r2SCAN ΔSCF on r2SCAN+rVV10 geometries gives a Cl atom (in Cl3Zr; bonded to Zr, and to Hf of the surface) of the adsorbed product of the step O-H* + ZrCl4 → O-ZrCl3* + HCl on a-HfO₂ with OH coverage of 6.7 nm⁻² (θ = 0.84 nm⁻²) (remark: its lab check passed, but had no case like this; one small patch, and a learned potential made the glass; the product may have lower forms) a Cl 2p3/2 binding energy (referenced to the vacuum level of the adsorbate-free surface, calibrated to one measured line) of 203.16 eV.